Computed values

When Rb3NdAc2S6 [C2/m] is calculated with r²SCAN+rVV10, the hole mass (along a) is 1.4 m_e, the hole mass (along b) is 1.4 m_e and the hole mass (normal to the ab plane) is 4.2 m_e.